Simulation summary

When SiH3 adsorbed on the α-cristobalite SiO2 (101) surface (4.9 single silanols nm⁻²) (intact molecule, surface coverage 0.61 nm^-2) is calculated with r2SCAN+rVV10, the Q_Bader(adsorbate), net is 0.02 e, the adsorbate-induced shift of the vacuum level is 0.00 eV and the magnitude of the net Hirshfeld spin moment on the adsorbate is 0.95 μB. We ran r²SCAN on an O atom (bonded to 1 In, 2 Ga and 1 Zn; 2.52 Å from the defect) at interstitial H (charge -1; as H on metal; nearest metals Ga at 1.8 Å, In at 2.0 Å, Zn at 2.3 Å, Ga at 2.9 Å and In at 3.2 Å) in amorphous InGaZnO4 (remark: such values missed their lab check; a learned potential made the glass; usually not the lowest form at this charge; includes a lasting rearrangement of the glass; the sign means little, as η is near 1) and found that its C_Q (e²qQ/h) of ¹⁷O is -1.21 MHz and its electric-field-gradient (EFG) asymmetry η is 0.93. When an m-HfO2 (111) slab in vacuum (P21/c, 5 cation layers) (1 O replaced by 2 F apiece on each surface per 49 Å² cell) is calculated with one-shot HSE06 on r2SCAN+rVV10 orbitals and geometries (remark: this method missed its lab check; the k-mesh can miss a band edge), the E_vac − E_VBM(bulk) averaged over both surfaces is 8.77 eV. When a free-standing (0001)-cut membrane of corundum-structured Ga2O3 (R-3c) comprising 6 cationic layers (5.0 x 5.0 x 13.4 Å reference cell for hkl, uncovered surfaces) is calculated with PBEsol on r2SCAN+rVV10 geometries (remark: not checked against measurements), the γ_surf (mean of both faces) is 1.11 J m⁻², the energy relative to the bulk β (C2/m) phase is 273.6 meV per cation, the energy of the crystal that it was cut from relative to the bulk β (C2/m) phase is 24.7 meV per cation and the vacuum-level difference ΔE_vac between the two sides (absolute value) is 0.01 eV. When the recoil ejection of SiCl from the surface of Cl-modified Si(100) (6.8 Cl atoms/nm² added to the clean p(2×2) buckled-dimer surface) (9.526 eV of recoil energy imparted along the outward normal to the entire SiCl moiety, attached via 3 Si–Si bonds with its Si lying 1.94 Å beneath the topmost atom, 1.18 nm² simulation cell, 0 K, single run) is calculated with r2SCAN molecular dynamics, the maximum displacement magnitude among slab atoms when the SiCl has just cleared the surface is 1.08 angstrom. When the reaction SiCH3* → CH3* + Si* on Si-terminated hexagonal MoSi2(10-11) is calculated with RPBE//rev-vdW-DF2 (remark: not checked against measurements), the ΔrE for separately adsorbed species is 0.14 eV. We ran ωB97M-V without VV10//ωB97X-D3(BJ) on gaseous GeH2(OH)2 (name: dihydroxygermane) (remark: not checked against measurements) and found that its static electronic polarizability (αxx + αyy + αzz)/3 is 5.91 Å^3. When SiCl2F2(a) → SiCl2F(a) + F(a) on the Si-terminated (10-12) face of NbSi2 is calculated with harmonic transition-state theory on r2SCAN+rVV10//rev-vdW-DF2 (remark: the same calculation in rev-vdW-DF2 missed its lab check on barriers), the log₁₀ of the forward rate constant kf (s⁻¹) at 200 °C is 2.5, the log₁₀ of the forward rate constant kf (s⁻¹) at 300 °C is 4.2, the log₁₀ of the forward rate constant kf (s⁻¹) at 400 °C is 5.3, the log10(k_rev/s⁻¹) at 300 °C, per site at unit coverages is 1.0 and the log10 of the reactive sticking coefficient at 300 °C is -9.3. When gaseous Y(SiH3)3 (name: tris(silyl)yttrium) is calculated with binary-encounter-Bethe (BEB) theory on Hartree-Fock orbitals with an ωB97M-V threshold (remark: not checked against measurements; Hartree-Fock's electronic state may differ from DFT's), the maximum total electron-impact ionization cross section is 19.5 Å² and the peak position of the electron-impact ionization cross section is 55 eV. We ran optB88-vdW//r2SCAN+rVV10 on the reaction Ta(NtBu)(NMe2)3 → Ta(NtBu)(NMe2)2* + NMe2* (Ta(NtBu)(NMe2)3 = (tert-butylimido)tris(dimethylamido)tantalum) at a full inhibitor layer of aniline (bound by aniline → C6H6N* + ½ H2; 1.9 per nm²) on clean Ru(0001) surface (in-plane cell area 1.57 nm²) (remark: not checked against measurements) and found that its adsorbed-product state energy with respect to the isolated reactants is -0.92 eV. Measurements on TaB2 (P6/mmm) find a formation enthalpy of -209.2 kJ/mol (298 K). When TaB2 [P6/mmm] is calculated with RPBE on r2SCAN geometries, the E_form is -0.63 eV atom⁻¹. When a (100) slab in vacuum with 6 cation layers cleaved from bulk θ-Al2O3 (space group C2/m) (11.8 × 2.9 × 5.6 Å cell setting, 2×1 lateral supercell, uptake of 3 HF per 33 Å² of each surface) is calculated with r2SCAN+rVV10 (remark: not checked against measurements), the percentage change from bulk in the separation of cation layers 1 and 2 (labelled from the surface inwards, mean of upper and lower faces) is 0.2 %, the percentage change from bulk in the separation of cation layers 2 and 3 (labelled from the surface inwards, mean of upper and lower faces) is 0.3 % and the percentage change from bulk in the separation of cation layers 3 and 4 (labelled from the surface inwards, mean of upper and lower faces) is 0.0 %. When Pca2₁ HfO2 with 6.25% Ti on the cation sites ((001)-oriented film at -2% biaxial strain, single Hf30Ti2O64 special quasirandom structure) is calculated with r2SCAN+rVV10 (remark: not checked against measurements), the mean static dielectric constant at fixed strain is 21.0, the static relative permittivity εr along the film normal at constant strain is 21.9, the ε∞ (mean) is 4.89, the low-frequency dielectric constant along [100], the long axis, at constant strain is 18.8, the clamped static relative permittivity along b is 22.3 and the εc at fixed strain (static, polar axis) is 21.9. We ran r2SCAN+rVV10//rev-vdW-DF2 on Ni(CO)3(a) → Ni(CO)2(a) + CO(a), NiAl(110), Al/Ni termination (remark: this method puts whole depositions too far uphill) and found that its ΔrE for separately adsorbed species is 0.02 eV. When a Ga atom (neighbours O at 1.84, 1.87, 1.93 and 2.15 Å; H at 1.73 Å; nearest metal Ga at 3.10 Å; 1.73 Å from the defect) at an O vacancy holding one H (charge +1; as H on metal; the missing O was bonded to 2 In and 1 Ga; nearest metals Ga at 1.7 Å, In at 2.2 Å, In at 2.3 Å, Zn at 2.7 Å and Zn at 3.5 Å) in non-crystalline In–Ga–Zn oxide with [In]:[Ga]:[Zn] = 4:2:3 is calculated with r²SCAN (remark: such values missed their lab check; a learned potential made the glass), the ⁷¹Ga NMR quadrupolar coupling parameter C_Q is -23.1 MHz and the electric-field-gradient (EFG) asymmetry η is 0.80. We ran r2SCAN with semicore states on a Ga atom (bonded to 4 O at 1.85 to 1.89 Å) in non-crystalline In–Ga–Zn oxide with [In]:[Ga]:[Zn] = 1:1:2 (defect-free, melt-quenched sample 4) (remark: such values missed their lab check; a learned potential made the glass) and found that its ⁷¹Ga NMR quadrupolar coupling parameter C_Q is 8.2 MHz. When As on C's site next to N on C's site in C [Fd-3m] (charge 0, Cs symmetry) is calculated with RPBE at r2SCAN's lattice (remark: further local modes may be missing), the mean N–C distance (defect N to 2 C neighbours) is 1.377 angstrom. We ran LAK on r2SCAN geometries on an O atom (bonded to 1 Ga and 2 Zn; 3.28 Å from the defect) at interstitial H (charge -1; as a hydroxyl; nearest metals In at 2.4 Å, In at 2.6 Å, Zn at 2.6 Å, In at 2.6 Å and In at 3.3 Å) in non-crystalline In–Ga–Zn oxide with [In]:[Ga]:[Zn] = 2:1:1 (remark: such values missed their lab check; a learned potential made the glass; it may ionize in a larger cell; metals trap two of the electrons, and in HSE06 such forms are almost never as stable as charge +1) and found that its C_Q (e²qQ/h) of ¹⁷O is 4.96 MHz. When Ag at the coincidence boundary between Cu (111) and hexagonal wurtzite AlN (000-1) terminated by N (areal solute density 1/0.72 nm⁻², commensurate 13:9 surface cells, θ = 13.9°, ε(AlN) = -2.2%, -2.2%) is calculated with r²SCAN (remark: this method missed its lab check; an idealized interface, with no sites tried inside the AlN; the fracture surfaces are metastable; the conductor would break within itself first), the Rice-Wang change in work of separation per solute atom, solute on the Cu fracture surface (negative if embrittling) is -0.57 eV and the change in work of separation per unit area (solute on the Cu fracture surface) is -0.13 J m⁻². When the transition state of the gas-phase protolysis MoO2Cl2 + CH3CH(CH3)OH → MoO2(CH3CH(CH3)O)Cl + HCl (on the singlet potential energy surface) is calculated with ωB97X-D3(BJ), the H···Cl separation in the nascent bond is 1.47 angstrom and the Mayer bond order of the incipient H···Cl bond is 0.61. When polar orthorhombic (Pca21) Hf0.5Zr0.5O2 with Sc on 3.12% of the cation sites and Ta on 3.12% of the cation sites (stress-free, one quasi-random Hf15Zr15ScTaO64 cell) is calculated with r2SCAN+rVV10, the unit-cell volume per cation site is 33.38 Å^3 and the ⟨δ_polar⟩ of the anions from fluorite sites is 0.287 angstrom. We ran HSE on interstitial Zr in monoclinic ZrO2 [P21/c] (charge -1, spin 1/2, about C1 symmetry, nucleus: O with 5 Zr at 2.12 to 2.34 Å, 4.71 Å from the atom with the most spin) and found that its ¹⁷O A-tensor eigenvalue of smallest magnitude is -12.9 MHz, its ¹⁷O HFC principal value Aii (second largest in magnitude) is -13.4 MHz, its principal component of A(¹⁷O) with the largest absolute value is -17.1 MHz and its core correction A1c to the ¹⁷O Fermi-contact hyperfine coupling is 0.46 MHz. When a hydrogen-on-oxygen substitution in orthorhombic ZrPbO3 (4g site, 2 × Zr + 1 × Pb at avg. 2.21 Å) is calculated with HSE (remark: the host's gap is unsure; this method missed its lab check), the transition level ε(+/-) measured from the VBM is 3.34 eV and the transition level ε(+/-) measured down from the CBM is 0.55 eV. We ran scalar-relativistic r2SCAN on an isolated pair of neutral Na and In atoms (lowest electronic state found) and found that its HOMO level at 1.8 Å separation is -3.32 eV, its HOMO level at 2 Å separation is -3.50 eV, its HOMO level at 2.2 Å separation is -3.29 eV, its HOMO level at 2.4 Å separation is -3.11 eV and its HOMO level at 2.6 Å separation is -2.97 eV.